formula	space group	case	method	remark	result
AuAg4Al	Cmmm	(010) surface, 6.3 Å film	r2SCAN	doubtful: the k-mesh, or the interpolation on it, may be too coarse	density of states within about 0.2 eV of the Fermi level 0.395 states/eV per atom
Ba2AgZn3Sb4	C222	-	r2SCAN	-	density of states within about 0.4 eV of the Fermi level 0.225 states/eV per atom
YAg8	I4/mmm	(110) surface, 12.4 Å film	PET-OMat-S (machine-learned potential)	-	surface energy 0.74 J/m²
MoN₂Ti₃	C2/m, #12	(100) slab, 8.5 Å slab	HSE06	-	density of states within about 0.2 eV of the Fermi level 0.344 states/eV per atom
YSc4N5	C2/m	neutral Sc vacancy (site 2 of 2), 30-atom cell	r2SCAN	doubtful: the moment doesn't fit the electron count, so bands are partly filled on this k-mesh	net spin moment of the cell 1.843 μB; largest spin moment on one atom 0.307 μB
Ge₂Ru₃Ta	P4/mmm, #123	-	PET-OMAD-S (machine-learned potential)	without LO-TO splitting	highest zone-center phonon frequency 256 cm⁻¹
AgAu₃Cu₂Sn₂	Pm, #6	neutral antisite Au on the Cu sublattice (next to 2 Ag, 3 Au, 2 Cu and 3 Sn), 32-atom simulation cell, with respect to the elemental phases	AM05	doubtful: it includes the strain energy of another functional's geometry	formation energy -0.17 eV
Br₃CsMn	P6₃/mmc, #194	neutral Cs vacancy, 30-atom supercell	PBEsol+U	not the ground state	net spin moment of the cell 29 μB; largest spin moment on one atom 4.540 μB
AgF₆KZr	P312, #149	neutral K self-interstitial, 27-atom supercell	optB86b-vdW	doubtful: the run may have ended in a false, metastable or unconverged electronic or spin state	net spin moment of the cell 0.001 μB; largest spin moment on one atom 0.000 μB
Pt₉Sc₂Ti	P4/mmm, #123	neutral Sc vacancy, 24-atom simulation cell, with respect to the elemental phases	BEEF-vdW	doubtful: it includes the strain energy of another functional's geometry	formation energy 4.71 eV
C₂Ge₅Si₆Sn	P1, #1	P dopant on a Ge site (site 1 of 5), site fraction 1/10	HSE06	-	substitution energy 0.05 eV
CaMgP2Se6	R3	-	MACE-MPA-0+D3(BJ) (machine-learned potential)	-	volume 24.6 Å³ per atom
Ge₃Si₁₃	Pmm2, #25	neutral antisite Si on the Ge sublattice (site 3 of 3), 32-site supercell, μ_Ge at the Ge-rich limit	HSE06	doubtful: it includes the strain energy of another functional's geometry	formation energy -0.05 eV
NaLaTl2I6	R3	-	PBEsol	-	elastic constant C13 11.30 GPa; elastic constant C33 14.29 GPa; elastic constant C44 4.63 GPa; Poisson's ratio (Hill average) 0.389
Sc4CN	P2/m	neutral N interstitial, 24-atom cell	r2SCAN	-	density of states within about 0.4 eV of the Fermi level 0.634 states/eV per atom
N₈Sc₅Y₃	Cm, #8	neutral N self-interstitial, 32-atom simulation cell, with respect to the elemental phases	PBEsol	-	formation energy 2.26 eV